DFT results

1. SnSi₃ (space group R3m, no. 160), aluminum substituting for tin, 1 in 7: PET-OMat-S (machine-learned potential) substitution energy E_sub -0.16 eV
2. Ru2PS2Br (space group P21), Te substituting for Br, 1 in 4: LDA (remark: doubtful) substitution energy E_sub 0.64 eV
3. Pt3CuAl8 (space group Cmmm), Ga substituting for Al (next to 4 Pt), 1 in 16: optB88-vdW (remark: doubtful: it includes the strain energy of another functional's geometry) substitution energy E_sub 0.60 eV
4. Zn₃CdO₄ (space group P3m1, no. 156), nitrogen substituting for oxygen (site 2 of 4), 1 in 16: SevenNet-0 (machine-learned potential) substitution energy E_sub 4.35 eV
5. α-Al2O3 (space group R-3c), H substituting for O, 1 in 24: r2SCAN (remark: doubtful: it includes the strain energy of another functional's geometry) substitution energy E_sub 8.66 eV
6. Al₃Lu (space group P6₃/mmc, no. 194), cadmium substituting for aluminum, 1 in 18: PBEsol substitution energy E_sub 0.41 eV
7. GaIn₃Se₂S₂ (space group P3m1, no. 156), arsenic substituting for selenium (site 1 of 2), 1 in 8: LDA substitution energy E_sub 1.76 eV
8. TaScC₂ (space group R-3m, no. 166), sulfur substituting for carbon, 1 in 14: PBE (remark: doubtful: it includes the strain energy of another functional's geometry) substitution energy E_sub -0.91 eV
9. ZrTi₂N₃ (space group I4/mmm, no. 139), sodium substituting for titanium, 1 in 10: PET-OMAD-S (machine-learned potential) substitution energy E_sub 2.94 eV
10. InTe (indium monotelluride), antimony substituting for tellurium in a sheet, 1 in 18: PET-OMat-S+D3(BJ) (machine-learned potential) substitution energy E_sub 1.15 eV
11. hexagonal chromium disilicide, phosphorus substituting for silicon, 1 in 18: r2SCAN substitution energy E_sub 0.96 eV
12. CuCr2Se4 (space group I41/amd), Sb substituting for Cu, 1 in 4: PET-OMat-S (machine-learned potential) substitution energy E_sub 0.96 eV
13. Ni₃CoSi₄ (space group R3, no. 146), gallium substituting for silicon (next to 1 Co, 6 Ni and 6 Si), 1 in 16: PBE substitution energy E_sub -0.15 eV
14. NbSnTe4 (space group P2/m), Bi substituting for Sn, 1 in 4: r²SCAN+D3(BJ)-ATM (remark: doubtful: it includes the strain energy of another functional's geometry) substitution energy E_sub 0.20 eV
15. Sn₅Ge₄Si (space group Cm, no. 8), indium substituting for tin (site 3 of 5), 1 in 15: PBEsol substitution energy E_sub 0.19 eV
16. AlGaO₃, mercury substituting for gallium in a sheet, 1 in 7: PBEsol substitution energy E_sub 5.16 eV
17. Cr₄AlCuS₈ (space group I-4m2, no. 119), antimony substituting for sulfur (next to 3 Cr and 1 Cu), 1 in 16: RPBE (remark: doubtful: it includes the strain energy of another functional's geometry) substitution energy E_sub 2.52 eV
18. Cu₇InO₄ (space group P2/m, no. 10), nitrogen substituting for oxygen (4-fold site), 1 in 8: PBE (remark: doubtful: it includes the strain energy of another functional's geometry) substitution energy E_sub 2.18 eV
19. AuMg₅ (space group R32, no. 155), platinum substituting for gold, 1 in 4: rVV10 (remark: doubtful: it includes the strain energy of another functional's geometry) substitution energy E_sub -0.63 eV
20. W₄TaY (space group F-43m, no. 216), zirconium substituting for tantalum, 1 in 4: PET-OMat-S (machine-learned potential) substitution energy E_sub -0.47 eV
21. MoSnSe₄ (space group P-6m2, no. 187), iodine substituting for selenium (next to 3 Mo), 1 in 16: PBE+D3(BJ) substitution energy E_sub 0.52 eV
22. Al₆CuNi₂Pt (space group P3m1, no. 156), silicon substituting for aluminum (next to 6 Ni), 1 in 18: r²SCAN+rVV10 substitution energy E_sub 0.46 eV
23. ZnMgSe₂ (space group R-3m, no. 166), bromine substituting for selenium, 1 in 26: r2SCAN (remark: doubtful) substitution energy E_sub -0.34 eV
24. MoNb₂N₃ (space group P-6m2, no. 187), sulfur substituting for nitrogen (next to 3 Mo and 3 Nb), 1 in 12: PET-OMAD-S (machine-learned potential) substitution energy E_sub 1.88 eV
25. Cu4SnP10 (space group R3m), Se substituting for P (site 1 of 4), 1 in 20: r²SCAN+rVV10 (remark: doubtful: it includes the strain energy of another functional's geometry) substitution energy E_sub 0.96 eV
26. Hf4ZrN5 (space group C2/m), C substituting for N (site 3 of 3), 1 in 15: PBE (remark: doubtful: it includes the strain energy of another functional's geometry) substitution energy E_sub 0.97 eV
27. SnSi7 (space group P3m1), In substituting for Si (site 1 of 7), 1 in 28: vdW-DF-cx (remark: doubtful: it includes the strain energy of another functional's geometry) substitution energy E_sub 0.94 eV
28. Mo₄S₂Se₅Te (space group P3m1, no. 156), phosphorus substituting for sulfur (site 1 of 2), 1 in 6: PBE+D3(BJ) substitution energy E_sub 1.47 eV
29. GeSiO₄ (space group Cmmm, no. 65), gallium substituting for germanium, under +1.6% of biaxial strain in the (001) plane ({001} on the underlying tetragonal axes), 1 in 4: PBE substitution energy E_sub 1.00 eV
30. MoWSeTe₃ (space group P3m1, no. 156), bromine substituting for tellurium (site 1 of 3), 1 in 12: LDA (remark: doubtful: it includes the strain energy of another functional's geometry) substitution energy E_sub -0.09 eV
31. Ti₂Zr₂Si₃Ge (space group P1, no. 1), gallium substituting for silicon (site 2 of 3), 1 in 12: PBEsol substitution energy E_sub 0.31 eV
32. BiGaMg₄ (space group R-3m, no. 166), aluminum substituting for magnesium (10-fold site), 1 in 16: PBE (remark: doubtful: the cell isn't fully relaxed) substitution energy E_sub 0.64 eV